DFT results

| compound | space group | functional | result |
|---|---|---|---|
| tetragonal VRhPdZn | P4mm, #99 | r2SCAN meta-GGA | per-atom electron population of the occupied V(3d) states 3.8; E$_F$-referenced center of mass of the occupied V 3d partial DOS -2.14 eV; per-atom electron population of the occupied Rh(4d) states 8.4; E$_F$-referenced center of mass of the occupied Rh 4d partial DOS -2.99 eV; per-atom electron population of the occupied Pd(4d) states 9.4; E$_F$-referenced center of mass of the occupied Pd 4d partial DOS -3.52 eV |
| rhombohedral PtGaO$_2$ | R$\bar{3}$m, #166 | r2SCAN meta-GGA | per-atom electron population of the occupied O(2p) states 4.9; E$_F$-referenced center of mass of the occupied O 2p partial DOS -5.86 eV |